DFT results

Within MS2, AuLaSb<sub>2</sub> (P4/nmm) is found to have a P-wave velocity of 3.53 km/s, a speed of sound (shear) of 1.89 km/s and a T<sub>Debye</sub> of 212 K.